{"formula": "conversion of surface-bound Al(CH₃)₂ and MoOF₄ into surface-bound Al(CH₃)₂F and MoOF₃ on Mo(110)", "xc": "harmonic transition-state theory on r²SCAN+rVV10//rev-vdW-DF2", "remark": "the same calculation in rev-vdW-DF2 missed its lab check on barriers; a pose with a barely broken bond is lower; only an estimate, as no saddle converged", "log10 k_b (s⁻¹ per site, unit coverages) at 300 °C": 4.1}
{"formula": "SiHBr₃* → SiHBr₂* + Br* on the Si-terminated (101̄1) surface of hexagonal MoSi₂", "xc": "harmonic transition-state theory on RPBE//rev-vdW-DF2", "remark": "the surface itself rearranges; the saddle is mainly another motion than the bond's breaking; further bonds break past the saddle", "log10 k_b (s⁻¹ per site, unit coverages) at 300 °C": 3.8}